hexagonal La-Pd-Ni-Sn compound La3Pd2NiSn3 [P-62m] by PBEsol -> formation energy -0.9 eV/atom
rhombohedral Sr2ScBiO6 (strontium scandium bismuth oxide) [R-3] by LDA (remark: doubtful: it includes the strain energy of another functional's geometry) -> formation energy -2.8 eV/atom